Calculated properties

GaN(10-10), with one F on each top Ga and one H on each top N, etch step *Ga + *NH2 + HF(g) → *Ga-F + NH3(g) (HF turning NH2 into NH3; once the site has reacted with 1 HF), 0.99 nm² cell
functional: r2SCAN+rVV10
remark: the saddle covers only a later part of the step; charges from the smooth valence density
Bader charge on the reacting N in the TS: -1.44 e
Bader charge on the reacting F in the TS: -0.81 e
Bader charge on the reacting H in the TS: 0.75 e